Calculated properties

Br4Cs2Mg(100) slab (space group I4/mmm, No. 139), 13.4 Å film | r²SCAN+SOC (remark: doubtful: it includes the strain energy of another functional's geometry) | surface energy σ: 0.18 J/m2
Mn3Si4 (space group I4/mmm, No. 139), Si-site In (InSi) (next to 8 Mn and 6 Si), 1 in 20 | GAM (remark: doubtful: it includes the strain energy of another functional's geometry) | ΔE_sub: 3.90 eV